Computed values

When Zn5Ga16Sn3As24 in P2, no. 3 is calculated with DFT-r2SCAN, the formation energy from the elements is -0.4 eV/atom.
When SrTh3N4 in R-3m, no. 166 is calculated with DFT-r2SCAN, the modulus of rigidity is 79 GPa and the Young's modulus is 202 GPa.
When Zr2Ru2C3 in C2/m is calculated with PBE0, the net magnetic moment μ is 0.0 Bohr magnetons per atom.
We ran DFT-HSE06 on Cd5OS4 in I-4m2 and found that its net magnetic moment μ is 0.0 Bohr magnetons per atom.
When the (311) surface of BeRh2O4 in Fd-3m is calculated with DFT-r2SCAN (remark: may be polar), the surface formation energy is 1.8 J m⁻².
We ran DFT-HSE06 on Ag2HfO3 in P6_322, no. 182 and found that its calculated energy gap is 2.8 eV.
We ran DFT-r2SCAN on Hf4ON in P2_1/c, no. 14 and found that its compression modulus is 187 GPa.
When RuSi in Cmcm, no. 63 is calculated with DFT-r2SCAN, the mean atomic volume is 13 A^3/atom.
When GeSi4Cl2 in P-3m1, no. 164 is calculated with DFT-HSE06, the calculated energy gap is 1.2 eV.
When KHf12B16Bi7 in P3m1, no. 156 is calculated with a learned potential, on a structure that the potential relaxed and DFT didn't, the volume of the MLFF-optimized structure without DFT optimization is 16.10 A^3/atom, the MLIP formation energy (MLIP-relaxed structure, no DFT relaxation) is -0.762 eV/atom and the ML-potential decomposition energy (negative if stable, structure relaxed by the potential and not by DFT) is 57 meV/atom.
When Cs2NaSbBr6 in Fm-3m, no. 225 is calculated with DFT-HSE06, the calculated energy gap is 3.2 eV.
When the (105) surface of MnCo4Al5 in P4/mmm, no. 123 is calculated with DFT-r2SCAN, the surface formation energy is 2.2 J m⁻².
We ran r2SCAN+rVV10 on Li4ZnGe2Te3S4 in C2 and found that its mean atomic volume is 23 A^3/atom.
When P_{S} in LiInSeS in Pna2_1, no. 33 is calculated with the study of a defect (r2SCAN+rVV10, against HSE06's band edges), the E_f(defect) at EF = (EV + EC)/2 for the most favorable chemical potentials is 1.53 eV.
We ran DFT-r2SCAN on CaSm2Gd5N8 in I4/mmm, no. 139 (remark: 4f moments left out) and found that its net magnetic moment μ is 2.1 Bohr magnetons per atom.
When CuInHfSe3 in Cmcm, no. 63 is calculated with r2SCAN+rVV10, the formation energy from the elements is -0.9 eV/atom.